Computed values

formula	space group	functional	remark	shear sound speed (polycrystalline) [km s⁻¹]	Debye temperature from elastic constants [K]
In4HfSn2O12	P1, no. 1	MACE-MPA-0 (machine-learned potential)	-	2.916	418.8
ordered MnRu2Sb0.25As0.75	Pm-3m, no. 221	MACE-MPA-0 (machine-learned potential)	-	2.683	371.4
Sc4SnSe2S	Imma, no. 74	PET-MAD-S 1.6 (machine-learned potential)	-	2.869	343.4
Au4GeO4	P42/n, no. 86	PBEsol	doubtful: two programs disagree under PBEsol	0.836	113.5
Ru2CoNi3	P3m1, no. 156	PBEsol	-	3.219	473.2
Ag3Pd2Sn	C2, no. 5	PET-MAD-S 1.6 (machine-learned potential)	-	1.636	213.1
Mg3ZrTa2Zn3Sn3	P-1, no. 2	PET-MAD-S 1.6 (machine-learned potential)	-	2.099	263.3
TiNb5Co16Al2	Fmmm, no. 69	SevenNet-0 (machine-learned potential)	-	2.537	368.1
ScMoB2	Amm2, no. 38	PBEsol	-	5.327	781.8
MgAs3P	Pc, no. 7	PET-OMat-S (machine-learned potential)	-	2.599	302.0
La2YScO6	P-6m2, no. 187	PBEsol	-	2.909	363.2
La6As2SbBiP2	C2/m, no. 12	MACE-MPA-0 (machine-learned potential)	-	2.502	262.1
Pb6Te3SeBr4	P1, no. 1	PET-MAD-S 1.6 (machine-learned potential)	-	1.140	112.2
FePt4Pd	P4/mmm, no. 123	PBEsol	-	2.112	290.8
Cu4In2Al2S6TeSe	P1	PET-OMat-S (machine-learned potential)	-	2.452	293.4
La2Pt2Si3Ge	Amm2	r2SCAN	-	2.664	325.6
Co3Ga2	P4/mmm, no. 123	PBEsol	-	2.910	432.9
ordered AgAl0.5Ga0.5S0.5Se1.5	P1, no. 1	PET-OMat-S (machine-learned potential)	-	1.914	220.3
BiSb5Te8	Immm, no. 71	MACE-MPA-0 (machine-learned potential)	-	1.631	166.0
Sc3AsSeS	Imm2, no. 44	PBEsol	-	3.479	432.2
ordered Ti2ZnAl0.5Ga2.5	Cm, no. 8	PET-OMAD-S (machine-learned potential)	-	3.269	437.7
V4Mn7NiGa4	P-43m, no. 215	SevenNet-0 (machine-learned potential)	-	2.135	312.2
IrPdNi4Ge4Si2	I4mm, no. 107	r2SCAN	-	2.462	343.6
ordered In0.5Al0.5P0.25As0.75	Cmm2, no. 35	PBEsol	-	2.726	310.7
Li4CaSc3	Cmmm, no. 65	HSE06	-	2.838	330.1
ZnCd5S5Se	P2, no. 3	PET-OMAD-S (machine-learned potential)	-	1.929	223.4
ordered Sc4Se0.5S2.5	Immm, no. 71	MACE-MPA-0 (machine-learned potential)	-	3.536	435.2
Y6Co3Pd2AuC3	C2/m	PET-OMat-S (machine-learned potential)	-	2.706	343.6
CsKLaBiSe4	P2/m, no. 10	PBEsol	-	1.858	192.5
ordered BaScAuTe2.5Se0.5	Pm, no. 6	PET-MAD-S 1.6 (machine-learned potential)	-	1.718	182.4
BaGeAsP	I212121	r2SCAN	-	2.171	239.7
HfZr5C3O2	Cm, no. 8	MACE-MPA-0 (machine-learned potential)	-	3.610	498.6